First-principles data

* MoP in P-6m2, vacancy-mediated migration of W, substituting for Mo, as a complex with a vacant Mo site: r2SCAN meta-GGA (remark: a structure wasn't relaxed in its final electronic state) QTAIM (Bader) net atomic charge of W at the saddle point 0.98 e, magnetic moment of W at the transition state 0 μ_B, defect relaxation volume in the saddle-point configuration 3.2 Å^3, shortest W–P separation in the transition-state geometry 2.29 Å, shortest W–Mo separation in the transition-state geometry 2.63 Å
* Ni₃Si in Pm-3m, additional atom of tungsten, having replaced one Ni by kick-out, that Ni pushed off its site: r2SCAN meta-GGA W Bader charge 0.80 e, atomic magnetic moment of tungsten 0.07 μ_B, relaxation volume 25.6 Å^3, closest W-Ni contact 2.50 Å, closest W-Si contact 2.62 Å